{"formula": "GaN", "case": "Mn–Li defect pair (Mn(Ga)–Li(i)), most favourable atomic arrangement for each defect charge", "xc": "DD-r²SCAN", "remark": "not checked against measurements", "lowest principal elastic dipole moment at charge +1 and EF = Ev (positive sign: defect expands the lattice) [eV]": 4.8, "median eigenvalue of Pij for q = +1 and EF = Ev (positive = lattice expansion) [eV]": 7.3, "most positive principal value of the elastic dipole tensor for charge state +1, Fermi level pinned at the VBM (positive for an expansive defect) [eV]": 12.2}